Calculated properties

When TiO2 [P42/mnm] (rutile-type structure, in tension along [001], other stresses relaxed) is calculated with r2SCAN (remark: past the first instability in r2SCAN), the true stress at 45% tensile strain is 50.4 GPa.